Calculated properties

According to PBEsol ΔSCF on HSE06 geometries, an N atom (bonded to 2 Al at 1.90 to 1.96 Å and 2 Ga at 1.92 to 1.95 Å; 2.3 Å from the defect's centre; 5.9 Å into the Al0.25Ga0.75N from the interface at the N face (000-1) of Al0.25Ga0.75N) at interstitial H (charge -1; 4.6 Å into the Al0.25Ga0.75N from the interface at the N face (000-1) of Al0.25Ga0.75N) in a stack of Al0.25Ga0.75N with Si3N4 films on its polar faces (remark: atoms' shifts narrowly missed their lab check; one small model of the interface) has a N 1s BE shift (reference: mean line position inside defect-free Al0.25Ga0.75N) of -0.65 eV, an initial-state (IS) core-level shift ΔEIS of N 1s, with the mean binding energy inside the defect-free Al0.25Ga0.75N taken as zero of -0.73 eV and a final-state shift ΔE_fin(N 1s) relative to the defect-free Al0.25Ga0.75N interior mean of 0.08 eV.
At the r2SCAN ΔSCF on r2SCAN+rVV10 geometries level, an N atom (bonded to P and 3 In of the surface) of reacted NF3 (split into N (on In and P), 2 × F (on P) and F (on In)) on bare InP(110) (coverage 0.68 per nm²) (remark: not checked against measurements; other products may be lower) shows a XPS chemical shift of N 1s vs. N bonded to 3 F in NF3(g) of -12.14 eV, an initial-state part of BE(N 1s) − BE(1s of N bonded to 3 F in NF3 gas) of -7.47 eV and a final-state component ΔE_final of the N 1s shift from N bonded to 3 F in NF3 gas of -4.67 eV.
At the HSE06 ΔSCF on r2SCAN+rVV10 geometries level, an N atom (in C6H19AlN3; bonded to 2 C and Al) of reacted Al(NMe2)3 (turned into C6H19AlN3 (with H from the slab, on O)) on Si(100)-(2×1) with every dimer capped by one OH and one H, the OH groups aligned on one side of the row (θ = 0.85 nm⁻²) (remark: not checked against measurements; the surface is metastable, as it has a lower form; other products may be lower) shows a N 1s binding energy shift relative to N bonded to 2 C and Al in gas-phase Al(NMe2)3 of -0.90 eV.
According to PBEsol ΔSCF on r2SCAN+rVV10 geometries, an N atom (in FN; bonded to F, and to As and Ga of the surface) of reacted NF3 (split into FN (on As and Ga) and 2 × F (on Ga)) on clean GaAs(110) slab (θ = 0.74 nm⁻²) (remark: not checked against measurements; other products may be lower; less sure, as electrons probably drifted into a level that the hole pulls down) has a XPS chemical shift of N 1s vs. N bonded to 3 F in NF3(g) of -10.03 eV.
At the PBEsol ΔSCF on r2SCAN+rVV10 geometries level, an N atom (in a molecule with no bond to the surface; bonded to 2 C and Si; one of 2 alike) of intact adsorbed SiH2(NEt2)2 on hydroxylated α-Al2O3(0001) termination with 15.3 μ-OH/nm² (θ = 0.73 nm⁻²) (remark: not checked against measurements) shows a shift in N 1s binding energy relative to N bonded to 2 C and Si in the gas-phase SiH2(NEt2)2 molecule of -0.90 eV.
At the r2SCAN ΔSCF on HSE06 geometries level, an N atom (bonded to 1 H at 1.02 Å and 3 Ga at 1.92 to 1.95 Å; 3.2 Å from the defect's centre; 1.0 Å into the GaN from the interface at the N face (000-1) of GaN) at a Si dangling bond (backed by three N) with added OH (charge 0; 1.4 Å into the amorphous Si3N4 from the interface at the N face (000-1) of GaN) in a stack of GaN with Si3N4 films on its polar faces (remark: atoms' shifts narrowly missed their lab check; one small model of the interface) shows a defect-induced shift in the N 1s binding energy of the same atom of -0.27 eV.
According to r2SCAN ΔSCF on HSE06 geometries, an N atom (bonded to 4 Ga at 1.92 to 1.99 Å; 3.3 Å from the defect's centre; 3.5 Å into the GaN from the interface) at an N vacancy (charge -1; 4.4 Å into the GaN from the interface) in a stack of SiO2-on-GaN heterostructure with (1-100) substrate orientation (remark: atoms' shifts narrowly missed their lab check; one small model of the interface) has a defect-induced shift in the N 1s binding energy of the same atom of -0.74 eV.
According to HSE06 ΔSCF on r2SCAN geometries, substitutional Al on the B site next to the N vacancy in hexagonal BN (at the measured lattice, charge +1, atom: N with 2 B at 1.40 to 1.43 Å and 1 Al at 1.77 Å, 1.8 Å from the defect) (remark: such values missed their lab check) has a change in nitrogen 1s binding energy from its perfect-crystal value of -0.36 eV.
According to HSE06 ΔSCF on r2SCAN+rVV10 geometries, an N atom (bonded to 2 H and N; donating 2 H bonds to O) of intact adsorbed N2H4 on pristine (101) facet of anatase TiO2 (θ = 0.86 nm⁻²) (remark: not checked against measurements) has a N 1s binding energy shift relative to N bonded to 2 H and N in gas-phase N2H4 of -0.81 eV.
According to PBEsol ΔSCF on HSE06 geometries, an N atom (bonded to 1 H at 1.01 Å and 2 Si at 1.71 to 1.75 Å; 5.1 Å from the defect's centre; 2.9 Å into the amorphous Si3N4 from the other interface) at an N vacancy (charge 0; spin moment 1 μB; 5.8 Å into the amorphous Si3N4 from the interface) in a stack of SiO2 on Si3N4 (remark: atoms' shifts narrowly missed their lab check; one small model of the interface; the mean of any spin-split line; atoms move off their sites; a lower structure may be missing) has a N 1s BE shift (reference: mean peak position inside the amorphous Si3N4, defect absent) of 0.42 eV.
At the r2SCAN ΔSCF on HSE06 geometries level, an N atom (bonded to 4 Ga at 1.89 to 1.99 Å; 3.2 Å from the defect's centre; 1.6 Å into the GaN from the interface at the Ga face (0001) of GaN) at an N vacancy with added H (charge +2; 1.4 Å into the GaN from the interface at the Ga face (0001) of GaN) in a stack of pseudomorphic Al0.25Ga0.75N on GaN(0001) (remark: atoms' shifts narrowly missed their lab check; one small model of the interface; the alloy is an ordered stand-in; the passivant doesn't stay bonded at the defect) shows a N 1s BE shift (reference: mean line position inside defect-free GaN) of 0.90 eV.
At the RPBE ΔSCF on r2SCAN+rVV10 geometries level, an N atom (bonded to 2 C and Hf; N-C 1.45 to 1.46 Å, N-Hf 2.06 Å) of intact adsorbed Hf(NEtMe)4 on bare Cu(111) (coverage 0.67 per nm²) (remark: not checked against measurements; the hole is probably overscreened in this small cell; a charge-transfer final state, so the main line may lie higher) shows a core-level N 1s binding-energy shift (relative to N bonded to 2 C and Hf in gaseous Hf(NEtMe)4, after adding the adsorbate-free surface's work function) of -0.13 eV.
According to PBEsol ΔSCF on r2SCAN geometries, N on P's site next to O on P's site in zinc-blende GaP (F-43m) (charge +1, atom: N with 4 Ga at 1.96 to 2.09 Å, part of the defect) (remark: such values missed their lab check; one k-point can split like atoms by about 0.3 eV) has a ΔEB(N 1s) relative to N_P (q = 0) of 0.40 eV.
According to HSE06 ΔSCF, an N atom (bonded to 1 H at 1.01 Å and 3 Ga at 1.95 to 1.97 Å; bonded to the added H; 1.2 Å into the GaN from the interface at the Ga face (0001) of GaN) at interstitial H (charge +1; 2.2 Å into the GaN from the interface at the Ga face (0001) of GaN) in a stack of Al2O3-on-GaN heterostructure with (0001) substrate orientation (remark: atoms' shifts narrowly missed their lab check; one small model of the interface; the glass has partly ordered) has a N 1s BE shift (reference: mean line position inside defect-free GaN) of 1.33 eV.
According to r2SCAN ΔSCF on HSE06 geometries, an N atom (bonded to 1 Si at 1.78 Å and 3 Ga at 2.00 to 2.01 Å; bonded to the added Si; 1.5 Å into the GaN from the interface at the Ga face (0001) of GaN) at a Ga dangling bond (backed by three N) with Si in place of the Ga (charge +1; spin moment 1 μB; 1.0 Å into the GaN from the interface at the Ga face (0001) of GaN) in a stack of Al2SiO5-on-GaN heterostructure with (0001) substrate orientation (remark: atoms' shifts narrowly missed their lab check; one small model of the interface; the mean of any spin-split line) has a N 1s BE shift (reference: mean line position inside defect-free GaN) of 0.96 eV.
According to r2SCAN ΔSCF on HSE06 geometries, an N atom (bonded to 1 Al at 1.79 Å and 3 Ga at 1.88 to 2.24 Å; 2.2 Å from the defect's centre; 1.5 Å into the Al0.25Ga0.75N from the interface at the metal face (0001) of Al0.25Ga0.75N) at a Ga dangling bond (backed by three N) (charge -1; 0.2 Å into the Al0.25Ga0.75N from the interface at the metal face (0001) of Al0.25Ga0.75N) in a stack of Al0.25Ga0.75N with SiO2 films on its polar faces (remark: atoms' shifts narrowly missed their lab check; one small model of the interface) has a N 1s BE shift (reference: mean line position inside defect-free Al0.25Ga0.75N) of -1.41 eV.
According to r2SCAN ΔSCF on r2SCAN+rVV10 geometries, an N atom (bonded to H and 2 C, and to Hf of the surface) of intact adsorbed HNMe2 on clean (-111) face of HfO2 in the monoclinic phase (θ = 0.76 nm⁻²) (remark: not checked against measurements) has a shift in N 1s binding energy relative to N bonded to H and 2 C in HNMe2 gas of 0.40 eV, an initial-state part of the N 1s shift (relative to N bonded to H and 2 C in gaseous HNMe2) of 2.05 eV and a final-state (screening) part of the N 1s shift (relative to N bonded to H and 2 C in gaseous HNMe2) of -1.65 eV.
At the r2SCAN ΔSCF on r2SCAN+rVV10 geometries level, an N atom (in C8H19N2Ta; bonded to 2 C and Ta) of the adsorbed product of the step O-H* + O-Ta(NtBu)(NEt2)2* → (O)2Ta(NtBu)(NEt2)* + HNEt2 (earlier: Ta(NtBu)(NEt2)3 binds at O-H and loses NEt2 as HNEt2) on amorphous InGaZnO4 with 6.9 OH per nm² (coverage 0.86 per nm²) (remark: not checked against measurements; one small patch, and a learned potential made the glass; the surface is metastable, as it has a lower form; the product may have lower forms) shows a N 1s CLS vs. N bonded to 2 C and Ta in the free Ta(NtBu)(NEt2)3 molecule of -0.74 eV, an initial-state part of the N 1s shift (relative to N bonded to 2 C and Ta in gaseous Ta(NtBu)(NEt2)3) of -0.03 eV and a final-state (screening) part of the N 1s shift (relative to N bonded to 2 C and Ta in gaseous Ta(NtBu)(NEt2)3) of -0.71 eV.
According to PBEsol ΔSCF on r2SCAN+rVV10 geometries, an N atom (in a molecule with no bond to the surface; bonded to 2 H and C; accepting an H bond from O, donating an H bond to O) of intact adsorbed ethylenediamine on α-cristobalite SiO2(101) with 4.9 Q³ silanols/nm² (θ = 0.61 nm⁻²) (remark: not checked against measurements) has a core-level N 1s binding-energy shift (relative to N bonded to 2 H and C in gaseous ethylenediamine, a mean over 2 such atoms) of 0.34 eV.
At the PBEsol ΔSCF on r2SCAN+rVV10 geometries level, an N atom (in C10H24N3W; bonded to 2 C and W, and to Al of the surface) of reacted W(NtBu)2(NMe2)2 (split into C10H24N3W (on Al and N) and C2H6N (on Al)) on clean AlN(10-10) slab (θ = 0.59 nm⁻²) (remark: not checked against measurements; other products may be lower) shows a ΔBE(N 1s) relative to N coordinated to 2 C and one W in gaseous W(NtBu)2(NMe2)2 of 0.62 eV.
According to RPBE ΔSCF on r2SCAN+rVV10 geometries, an N atom (bonded to 2 C and Al, and to Mo of the surface; one of 3 alike) of intact adsorbed Al(NMe2)3 on pristine Mo(110) (θ = 0.89 nm⁻²) (remark: not checked against measurements) has a core-level N 1s binding-energy shift (relative to N bonded to 2 C and Al in gaseous Al(NMe2)3, after adding the adsorbate-free surface's work function) of -0.10 eV.
At the HSE06 ΔSCF on r2SCAN+rVV10 geometries level, an N atom (in C2H6N; bonded to 2 C, and to Si of the surface) of reacted Sn(NMe2)4 (split into C6H18N3Sn (on Ge and Si) and C2H6N (on Si)) on bare Si0.5Ge0.5(100), with buckled dimers (p(2×2)) (coverage 0.82 per nm²) (remark: not checked against measurements; one random arrangement of the alloy; other products may be lower) shows a N 1s core-level shift relative to N bonded to 2 C and Sn in gas-phase Sn(NMe2)4 of -0.27 eV.
According to r2SCAN ΔSCF on HSE06 geometries, an N atom (bonded to 1 H at 1.01 Å and 2 Si at 1.76 to 1.77 Å; 2.4 Å from the defect's centre; 1.2 Å into the amorphous Si3N4 from the interface) at an N vacancy (charge -1; 2.2 Å into the amorphous Si3N4 from the interface) in a stack of Si3N4 on Si(111) (remark: atoms' shifts narrowly missed their lab check; one small model of the interface) has a N 1s BE shift (reference: mean peak position inside the amorphous Si3N4, defect absent) of 0.07 eV.
According to PBEsol ΔSCF on r2SCAN+rVV10 geometries, an N atom (in C2H6N; bonded to 2 C, and to 2 Pt of the surface) of the adsorbed product of the step Hf(NMe2)4 → Hf(NMe2)3* + NMe2* on pristine Pt(111) (θ = 0.94 nm⁻²) (remark: not checked against measurements; the program warned about the relaxation's electronic state; the product may have lower forms) has a work-function-corrected N 1s BE shift (adsorbate-free surface Φ added) relative to N bonded to 2 C and Hf in gas-phase TDMAHf of 1.53 eV.